First-principles data

amorphous InGaZnO4, O atom (bonded to 1 In, 1 Ga and 1 Zn; 2.87 Å from the defect) at interstitial H (charge +1; as a hydroxyl; nearest metals In at 2.4 Å, Zn at 2.5 Å, Zn at 2.6 Å, In at 2.6 Å and Ga at 2.7 Å)
functional: LAK on r2SCAN geometries
remark: such values missed their lab check; a learned potential made the glass
¹⁷O C_Q: 4.95 MHz